{"compound": "zinc oxide (ZnO)", "space_group": "P63mc", "system": "wurtzite structure, under a constant hydrostatic pressure of 8 GPa, in tension along [2-1-10], other stresses relaxed, stress and strain counted from the hydrostatic state", "method": "r2SCAN meta-GGA", "lateral strain in the [0001] direction at 13.1% elongation [%]": -5.1, "lateral strain in the [0001] direction at 13.8% elongation [%]": -5.5, "lateral strain in the [0001] direction at 15% elongation [%]": -6.5, "lateral strain in the [0001] direction at 17.5% elongation [%]": -9.3}
{"compound": "titanium nitride (TiN)", "space_group": "Fm-3m", "system": "cleavage along a (100) plane doped with Ta at Ti sites, 2.79 Ta per nm² or 1 per 4 primitive cells of the plane, neutral cell, cut between atomic planes 2.12 Å apart, with Ti and N outermost on both sides", "method": "PBEsol on rescaled r²SCAN geometries", "remark": "not checked against measurements", "E_seg per Ta atom (bulk → relaxed cleavage surface, negative values weaken cohesion) [eV]": -0.20, "relative change in relaxed work of separation with respect to the pure crystal [%]": -3.1, "relaxed cleavage energy (sum over both faces) [J/m2]": 2.89}
{"compound": "tantalum nitride (TaN)", "space_group": "P-6m2", "system": "migration of the cadmium interstitial", "method": "r2SCAN meta-GGA", "remark": "not checked against measurements; a lower, disordered structure isn't counted", "E_m in the (001) plane [eV]": 2.27, "upper limit on the migration energy for diffusion in all three dimensions [eV]": 3.78, "highest saddle-point energy along the Cd diffusion path relative to bulk Cd [eV]": 17.91}
{"compound": "zincblende gallium phosphide", "system": "migration of the ruthenium interstitial, path: the lowest for long-range travel, charge 0", "method": "DFT (PBEsol)", "remark": "not checked against measurements", "migration energy barrier [eV]": 0.80, "migration volume ΔV_m = ∂E_m/∂P [Å3]": 8.8, "rate of change of the diffusion barrier with equibiaxial tensile strain in the (001) plane, lowest value over orientations [meV/%]": -56, "rate of change of the diffusion barrier with equibiaxial tensile strain in the (001) plane, highest value over orientations [meV/%]": -50, "(∂E_m/∂ε)_min over orientations, uniaxial stress along [110], tension positive [meV/%]": -36, "largest (most positive) strain coefficient of the migration energy among orientations, under uniaxial tension along [110] [meV/%]": -13}